Calculated properties

According to r²SCAN, the hafnium aluminum oxide Hf6Al2O in Fm-3m has a first-step mass gain due to Mg uptake of 0.9 %.